Computed values

Task: estimate the DFT-r2SCAN result for trigonal Ti3S2Se4 [P-3m1] (remark: doubtful: it includes the strain energy of another functional's geometry).
Answer: E_form -1.4 eV/atom

Q: What does rSCAN give for cubic ScAgCd2 [Fm-3m] (+0.8% (111) biaxial strain)?
A: The DOS within ~0.2 eV of EF is 0.436 states/eV per atom and the average electron speed at the Fermi level is 6.015 10⁵ m/s.